Calculated properties

compound; symmetry; method; remark; calculated electronic band gap [eV]
Ca₇Sb₃ON; Cmcm, no. 63; r2SCAN+rVV10; -; 1.0
CaCrF₅; C2/c, no. 15; DFT-PBE; -; 1.6
HBr₂; P1̄, no. 2; HSE06+D3; -; 3.7
InAlCl4; Pnma; DD-RSH-CAM with spin-orbit coupling; -; 6.1
rubidium hexafluorotitanate; Fm3̄m, no. 225; DFT-HSE06; -; 7.4
Cu3Mn2O6; C2/m; DFT-r2SCAN; -; 0.8
TlTaO₄; Pnc2, no. 30; DD-r2SCANH with spin-orbit coupling; -; 3.8
ZnInGaS₄; R3m, no. 160; DFT-HSE06; -; 0.9
BaBOF₃; Cc, no. 9; DFT-r2SCAN; -; 8.0
La₂Ni₁₅Rh₂; R3̄m, no. 166; DFT-r2SCAN; -; 0.0
NaCuRu₂O₆; C2/m, no. 12; r2SCAN+rVV10; -; 0.0
HoMnC₂; Amm2, no. 38; DFT-r2SCAN; 4f levels left out; 0.0
cubic sodium tetraselenophosphate; -; DD-RSH-CAM with spin-orbit coupling; -; 2.8
TlTeF₅; P1, no. 1; DFT-HSE06; -; 5.8
RbH₃S₂; Cmc2₁, no. 36; DFT-HSE06; -; 4.8
SiB₂O₅; C2, no. 5; r2SCAN0; -; 10.2
cesium hexachloroplumbate(IV); Fm3̄m, no. 225; DD-r2SCANH with spin-orbit coupling; -; 3.8
SrCdSbF; P4/nmm, no. 129; DD-r2SCANH with spin-orbit coupling; -; 1.4
KBaSeF; P4/nmm, no. 129; DFT-HSE06; -; 3.3
NaSr₄N₂I₃; R3̄m, no. 166; DFT-HSE06; -; 2.7
Zr₂Sb; I4/mmm, no. 139; DFT-r2SCAN; -; 0.0
Na₃Mn₂Cl₈; C2/c, no. 15; DFT-HSE06; -; 1.4
RbBiSe₂; R3̄m, no. 166; DFT-r2SCAN; -; 1.4
Cs₃Ti₂Br₉; P6₃/mmc, no. 194; r2SCAN+U+rVV10; -; 1.6